Computed values

crystal, space group, system, theory, remark, calculated E_g [eV]
Pb6Se5Te(010) slab, #12, 6.5-Å-thick slab, GGA-PBEsol, -, 0.00
Ba2FeBiO6, #225, -, HSE, not the ground state, 0.00
Ta2MoCrN4(11-20) slab, #187, 4.2-Å-thick slab, HSE12s, -, 0.00
Sc4InBiN2(11-20) slab, #187, 8.2-Å-thick slab, HSE, -, 0.00